Calculated properties

B2 RuAl in Pm3̄m, Sb(Al), doped with 25% antimony
functional: PBEsol+DMFT
largest paramagnetic-state d-shell local moment at long times: 0.061 Bohr magnetons
maximum instantaneous local moment of a d shell: 1.380 Bohr magnetons

Cr₂Co₂NiPt₃ in Fmmm
functional: DFT-PBEsol
remark: doubtful
volume: 13 Å³ per atom

HgZnSTe in P6₃mc, Se(Te), site fraction 1/8
functional: r²SCAN0
theoretical max. energy gap near EF: 1.464 eV
theoretical E_LUMO − E_HOMO: 1.464 eV

Ni₃Cu₅ in Cmmm
functional: PET-OMat-S (machine-learned potential)
formation energy per atom: 0.0 eV per atom

Sr₂Ag₆In in P3̄m1
functional: hybrid DFT (HSE06)
D(E) averaged from about 0.4 eV below to about 0.4 eV above EF: 0.375 states/eV per atom

Li5NBr2 in Immm, (010) surface, 6.0 Å film
functional: MACE-MPA-0 (machine-learned potential)
surface formation energy: 0.3 J m⁻²

CaZn₁₁ in I4₁/amd, Cd(Zn) (site 1 of 3), site fraction 1/22
functional: hybrid DFT (HSE06)
substitution energy: 0.0 eV

HfZr₃N₂ in P3̄m1, Zr(Hf)⁰, supercell size: 36 atoms
functional: DFT-PBEsol
D(E) averaged from about 0.4 eV below to about 0.4 eV above EF: 0.757 states/eV per atom

In₄GaAl₂As₇ in Cm
functional: r²SCAN0
theoretical max. energy gap near EF: 2.067 eV
theoretical E_LUMO − E_HOMO: 2.067 eV

RhPtSi in F4̄3m, Au(Pt), site fraction 1/8
functional: PET-OMat-S (machine-learned potential)
substitution energy: 1.0 eV

LaPd₄Ge₂ in P4₂/mnm, (0 0 1) face, 5.9 Å thick layer
functional: WC
work function: 3.6 eV

CaSnO₃ in R3̄, Na(Ca), site fraction 1/8
functional: r²SCAN+D3(BJ)
cell spin magnetic moment: 1 Bohr magnetons
highest spin magnetic moment among all atomic sites: 0.085 Bohr magnetons

TaMo₃CN₃ in P3m1, Cl(C), site fraction 1/4
functional: DFT (r2SCAN)
remark: doubtful: the average over energy may be far from the value at the Fermi level itself, and can even change the other way
D(E) averaged from about 0.4 eV below to about 0.4 eV above EF: 0.357 states/eV per atom

Rh₃Cu in I4/mmm, (1 0 0) face, 5.6 Å thick layer
functional: PET-OMat-S (machine-learned potential)
surface formation energy: 2.1 J m⁻²

Mo₃S₃Se₂Te in P3m1, Teᵢ⁰, supercell size: 36 atoms
functional: DFT (LDA)
cell spin magnetic moment: 0.032 Bohr magnetons
highest spin magnetic moment among all atomic sites: 0.009 Bohr magnetons

IrInO4 in P2/c, neutral In vacancy, 24-atom cell, from the pure elements
functional: AM05
remark: doubtful: it includes the strain energy of another functional's geometry
formation energy E_f: 4.5 eV

TiTaWRu in P4mm
functional: r²SCAN+rVV10
volume: 16 Å³ per atom

Ru₂Rh₃CoAl₆ in I4/mmm, Ru(Rh)⁰ (site 2 of 2), supercell size: 24 atoms
functional: hybrid DFT (HSE06)
D(E) averaged from about 0.4 eV below to about 0.4 eV above EF: 0.211 states/eV per atom

Nb₂CrFe₃ in P6₃/mmc, (101̄0) face, 8.3 Å thick layer
functional: DFT (r2SCAN)
remark: doubtful
D(E) averaged from about 0.2 eV below to about 0.2 eV above EF: 0.952 states/eV per atom
near-EF spin polarization: -8.16 %
highest spin magnetic moment among all atomic sites: 2.863 Bohr magnetons

HfZrTiS₆, Cl(S) (next to 2 Hf and 1 Zr) in a sheet, doped with 3.33% chlorine
functional: DFT (r2SCAN)
theoretical max. energy gap near EF: 0.936 eV
theoretical E_LUMO − E_HOMO: 0.212 eV

Au4SnSiSb2 in Imma
functional: DFT (r2SCAN)
formation energy per atom: 0.0 eV per atom

TiMo₂ in I4/mmm, (1 1 0) face, 11.0 Å thick layer
functional: DFT (r2SCAN)
surface formation energy: 2.6 J m⁻²

Rb2NbSeCl5 in I4mm, W substituting for Nb, 1 in 4
functional: MACE-MPA-0 (machine-learned potential)
substitution energy: 2.2 eV

BaLaO in P4/nmm, neutral O vacancy, 24-atom cell, from the pure elements
functional: vdW-DF-cx
remark: doubtful: it includes the strain energy of another functional's geometry
formation energy E_f: 6.6 eV